| crystal | system | theory | remark | result |
|---|---|---|---|---|
| the gas-phase dissociative ionization e⁻ + ZnCl2(py) → ZnCl(py)⁺ + Cl + 2 e⁻ | py: pyridine | ωB97M-V//ωB97X-D3(BJ) | not checked against measurements | thermodynamic energy threshold E_thr at 0 K 10.35 eV |
| Cu(hfac)2 adsorbed on Al-terminated θ-CuAl2(001) precovered with 2.7 C2H5 per nm² | 1.83 nm² cell, hfac: hexafluoroacetylacetonate | rev-vdW-DF2 | the surface itself rearranges; it may split as it lands | d_max(O-C) within the adsorbate 1.49 Å; longest intra-adsorbate C-C bond length 1.53 Å; d_max(C-F) within the adsorbate 1.42 Å |
| gaseous PH(OMe) | name: hydrido(methoxo)phosphorus | ωB97X-D3(BJ) | - | P Hirshfeld charge 0.09 e; Hirshfeld charge q of the H atom bonded only to the central P -0.01 e; methoxo ligand charge (Hirshfeld) -0.08 e; Hirshfeld atomic spin population of phosphorus 0.81; Hirshfeld spin on the terminal H bound directly to the central P 0.03; Hirshfeld spin population on the methoxy ligand 0.16 |
| decomposition of surface-bound CO to surface-bound carbon and oxygen atoms on aluminum/iridium-terminated IrAl(110) | - | harmonic transition-state theory on RPBE//rev-vdW-DF2 | - | log10(k1/s⁻¹), forward step, T = 200 °C -21.2; log10(k1/s⁻¹), forward step, T = 300 °C -15.4; log10(k1/s⁻¹), forward step, T = 400 °C -11.3; log10(k_rev/s⁻¹) at 300 °C, per site at unit coverages 3.6; log10 of the reactive sticking coefficient at 300 °C -15.6 |
| amorphous In-Ga-Zn oxide (In:Ga:Zn = 10:1:1) | 13 O atoms (those within 4 Å of the defect) at an O vacancy (charge +2; the missing O was bonded to 4 In; nearest metals In at 2.1 Å, In at 2.3 Å, In at 2.7 Å, In at 2.9 Å and In at 3.2 Å) | r2SCAN | not checked against measurements; a learned potential made the glass; without the cell's charged background, about 0.2 eV higher per unit of positive charge | average initial-state O 1s core-level binding energy shift relative to the same atoms in the defect-free structure 0.07 eV |
| Cu2O(100) with 5.6×10¹⁴ cm⁻² bridging OH (copper native oxide model) | reaction AlMe2(OiPr) → AlMe(OiPr)* + Me* (AlMe2(OiPr) = isopropoxodimethylaluminium), 1.43 nm² cell | r²SCAN+rVV10 | not checked against measurements | ΔE, separated reactants → adsorbed products, annealed surface -1.65 eV |
| amorphous In-Ga-Zn oxide (In:Ga:Zn = 1:3:6) | Ga atom (bonded to 4 O; 3.23 Å from the defect) at an O vacancy (charge 0; the missing O was bonded to 1 Ga and 3 Zn; nearest metals Zn at 2.1 Å, Zn at 2.1 Å, Zn at 2.5 Å, Ga at 2.6 Å and Ga at 3.1 Å) | LAK on r²SCAN geometries | such values missed their lab check; a learned potential made the glass | ⁷¹Ga quadrupole coupling C_Q (eQV_zz/h) 14.5 MHz |
| antipolar orthorhombic (Pbca) ZrO2 with Nd on 18.8% of the cation sites and compensating vacancies on 4.69% of the O sites | stress-free, one quasi-random Zr26Nd6O61 cell | HSE06 on r²SCAN+rVV10 geometries | not checked against measurements; 4f levels left out | computed band-gap energy (counting any defect levels) 5.16 eV |